Computed values

GeNBr (space group Cm) by r2SCAN+rVV10 => E$_{form}$ -0.37 eV atom⁻¹
Mn$_4$Al (space group P2$_1$/m) by r²SCAN => crystallographic density D$_x$ 5.66 g cm⁻³, E$_{compound}$ − E$_{competing}$ phases 15 meV per atom, cohesive energy per atom 3.43 eV atom⁻¹, density of states at the Fermi level 0.54 per eV per atom